First-principles data

- BaNi4InO7 (space group F-43m, #216), up-up-down-down magnetic structure: optPBE-vdW net spin moment 0.00 μB per atom
- LiAgVF6 (space group P312, #149): HSE06 net spin moment 0.11 μB per atom
- Ta2VFe3 (space group R-3m, #166), magnetic moments in a 120° arrangement: r²SCAN net spin moment 0.00 μB per atom
- TiV3SSe7 (space group Pm, #6), lattice fixed to that of TiMo3SSe7: rev-vdW-DF2 net spin moment 0.24 μB per atom
- NaNdSe2 (space group R-3m, #166): PBEsol net spin moment 0.75 μB per atom
- cubic perovskite SRO: r²SCAN net spin moment 0.43 μB per atom [measured: SrRuO3 (orthorhombic): saturation moment per atom = 0.28 μB (low temperature)]
- HgVF6 (space group R-3, #148): LDA net spin moment 0.12 μB per atom
- CoIrAgCu (space group Pmm2, #25): r2SCAN+rVV10 net spin moment 0.66 μB per atom